{"formula": "MoRh₂Zn(110) surface", "sg": "P4/mmm", "case": "5.9 Å film", "xc": "GGA-PBEsol", "surface formation energy [J/m²]": 2.6}
{"formula": "Au₂Sb(112̄0) surface", "sg": "P6₃/mmc", "case": "4.2 Å film", "xc": "GGA-PBEsol", "surface formation energy [J/m²]": 0.6}
{"formula": "Hf3N4", "sg": "R-3m", "case": "(11-20) surface, 8.5 Å film", "xc": "optB88-vdW", "remark": "doubtful: it includes the strain energy of another functional's geometry", "surface formation energy [J/m²]": 2.5}
{"formula": "Al₄NiPtRu₂(110) surface", "sg": "P4/mmm", "case": "8.5 Å film", "xc": "GGA-PBEsol", "surface formation energy [J/m²]": 2.1}
{"formula": "orthorhombic-I ZrO2", "sg": "Pbca", "case": "(010) surface, 15.1 Å film", "xc": "HSE", "surface formation energy [J/m²]": 1.8, "lab value": "ZrO2 (monoclinic, P21/c): mean surface energy 2.9 J/m² (surface enthalpy, hydrated surface, averaged over facets, calorimetry on nanoparticles)"}
{"formula": "Ag2PdO2", "sg": "C2/m", "case": "(110) surface, 11.3 Å film", "xc": "GGA-PBEsol", "surface formation energy [J/m²]": 1.3}
{"formula": "As₂BaIr(100) surface", "sg": "Cmcm", "case": "11.5 Å film", "xc": "HSE12", "remark": "doubtful: it includes the strain energy of another functional's geometry", "surface formation energy [J/m²]": 0.9}
{"formula": "Se₂SnTa(112̄0) surface", "sg": "P6₃/mmc", "case": "6.8 Å film", "xc": "PET-OMat-S (machine-learned potential)", "surface formation energy [J/m²]": 0.7}
{"formula": "AgAl5", "sg": "P-3m1", "case": "(10-10) surface, 5.0 Å film", "xc": "PET-OMAD-S (machine-learned potential)", "surface formation energy [J/m²]": 0.9}
{"formula": "RaCd2P2", "sg": "P-3m1", "case": "(11-20) surface, 4.4 Å film", "xc": "BEEF-vdW", "remark": "doubtful: it includes the strain energy of another functional's geometry", "surface formation energy [J/m²]": 0.6}
{"formula": "MnFeNi2", "sg": "R3m", "case": "(11-20) surface, 6.1 Å film", "xc": "HSE", "remark": "doubtful: it includes the strain energy of another functional's geometry", "surface formation energy [J/m²]": 0.9}
{"formula": "BiSO3F", "sg": "P21/m", "case": "(001) surface, 12.9 Å film", "xc": "HSE", "remark": "doubtful: it includes the strain energy of another functional's geometry", "surface formation energy [J/m²]": 0.3}
{"formula": "Au₅Ta(101̄0) surface", "sg": "P6̄2m", "case": "8.5 Å film", "xc": "HSE", "remark": "doubtful: it includes the strain energy of another functional's geometry", "surface formation energy [J/m²]": 1.4}
{"formula": "Al₃As₃GaSb(112̄0) surface", "sg": "P3m1", "case": "8.2 Å film", "xc": "HSE", "surface formation energy [J/m²]": 0.6}
{"formula": "GeNb₃Si₂Ti₃(101̄0) surface", "sg": "P6̄2m", "case": "11.8 Å film", "xc": "rev-vdW-DF2", "remark": "doubtful: it includes the strain energy of another functional's geometry", "surface formation energy [J/m²]": 2.7}
{"formula": "Co₂CuTi₃(101̄0) surface", "sg": "P3̄m1", "case": "7.2 Å film", "xc": "SevenNet-l3i5 (machine-learned potential)", "surface formation energy [J/m²]": 1.7}
{"formula": "Ir₃Pt(112̄0) surface", "sg": "R3̄m", "case": "6.8 Å film", "xc": "LDA", "remark": "doubtful: it includes the strain energy of another functional's geometry", "surface formation energy [J/m²]": 3.7}
{"formula": "Zn5SSe3Te", "sg": "R3m", "case": "(11-20) surface, 4.0 Å film", "xc": "r²SCAN+rVV10+SOC", "remark": "doubtful: it includes the strain energy of another functional's geometry", "surface formation energy [J/m²]": 0.4}
{"formula": "alpha-PbO2-type F₂Mg(010) surface", "case": "11.1 Å film", "xc": "SevenNet-l3i5 (machine-learned potential)", "surface formation energy [J/m²]": 0.7}
{"formula": "ZrNi5Al4", "sg": "P4/mmm", "case": "(110) surface, 4.1 Å film", "xc": "HSE", "remark": "doubtful: it includes the strain energy of another functional's geometry", "surface formation energy [J/m²]": 1.6}
{"formula": "Cu₂InLu₂(101) surface", "sg": "P4/mbm", "case": "9.8 Å film", "xc": "GGA-PBEsol", "surface formation energy [J/m²]": 1.5}
{"formula": "AlLa₅Zn₄(110) surface", "sg": "P4/mmm", "case": "10.4 Å film", "xc": "HSE", "remark": "doubtful: it includes the strain energy of another functional's geometry", "surface formation energy [J/m²]": 0.8}
{"formula": "YCo2Ge2", "sg": "P4/nmm", "case": "(100) surface, 8.0 Å film", "xc": "LDA", "remark": "doubtful: it includes the strain energy of another functional's geometry", "surface formation energy [J/m²]": 1.7}
{"formula": "Hf₃P(100) surface", "sg": "I4̄", "case": "10.6 Å film", "xc": "optB88-vdW", "remark": "doubtful: it includes the strain energy of another functional's geometry", "surface formation energy [J/m²]": 2.1}